Computed values

When Co(CO)* on CoSi2(111) (Si-terminated) with 2.7 Co per nm² pre-adsorbed (slab area 1.12 × 10⁻¹⁴ cm² per cell) is calculated with rev-vdW-DF2, the shortest bond from adsorbate Co to surface Si is 2.26 Å, the shortest bond from adsorbate Co to surface Co is 2.61 Å, the Co-C bond length within the adsorbate is 1.76 Å and the C-O bond length within the adsorbate is 1.16 Å.